Simulation summary

crystal	space group	case	theory	remark	result
c-boron nitride	-	manganese on the boron site, total magnetization (μB): 2 for q = +2, 1 for q = +1	r²SCAN	this method missed its lab check	(+2/+1) charge transition level above the VBM 0.21 eV; (+2/+1) charge transition level below the CBM 4.78 eV
α-quartz SiO2	P3221	C on Si's site next to C on Si's site, in its lowest form at each charge	HSE	depends on the cell's size; the pair may not be bound; not checked against measurements	(+1/0) charge transition level above the VBM 2.84 eV; pressure dependence of the (+1/0) level above EV, d(ET − EV)/dP -247 meV/GPa; pressure coefficient of the (+1/0) transition level relative to the conduction band, as depth below the CBM 352 meV/GPa
monoclinic gallium(III) oxide	-	gallium vacancy adjacent to hydrogen at an interstitial site, Ga site with 4 O ligands, mean bond length 1.84 Å, net spin moment 2 μB when the charge is +2 and 1 μB when it is +1	DD-r²SCAN	the same atoms are lower as another defect	(+2/+1) charge transition level above the VBM 1.81 eV; (+2/+1) charge transition level below the CBM 3.73 eV
2H-aluminum nitride	-	zinc on the aluminum site adjacent to zinc on the aluminum site, lowest-energy configuration for each charge state	HSE	not checked against measurements	(0/-1) charge transition level above the VBM 0.71 eV; pressure dependence of the (0/-1) level above EV, d(ET − EV)/dP -3 meV/GPa; pressure coefficient of the (0/-1) transition level relative to the conduction band, as depth below the CBM 47 meV/GPa
GaAl3P4	P-43m	interstitial F, an ordered alloy	DD-RSH-CAM	a lower state may be missing; this method missed its lab check	(+1/-1) charge transition level above the VBM 0.65 eV; (+1/-1) charge transition level below the CBM 1.81 eV
Si2CN4 (silicon carbodiimide nitride)	Aea2, #41	iridium on the silicon site	DD-RSH-CAM	spin-orbit coupling matters here, and is left out; less sure for a partly filled d or f shell	(+1/0) charge transition level above the VBM 2.02 eV; (+1/0) charge transition level below the CBM 5.44 eV; (0/-1) charge transition level above the VBM 3.35 eV; (0/-1) charge transition level below the CBM 4.10 eV; (-1/-2) charge transition level above the VBM 5.05 eV; (-1/-2) charge transition level below the CBM 2.41 eV
an adatom of Zn on free-standing monolayer 2H-MoS2	-	-	rev-vdW-DF2	such values missed their lab check	(+1/0) charge transition level above the VBM -0.11 eV; (+1/0) charge transition level below the CBM 1.84 eV; ε(+1/0) vs. vacuum -6.27 eV
C	Fd-3m	interstitial C next to interstitial H, net spin 0 μB at charge +1 and 1 μB at charge 0	HSE	-	(+1/0) charge transition level above the VBM 1.09 eV; (+1/0) charge transition level below the CBM 4.20 eV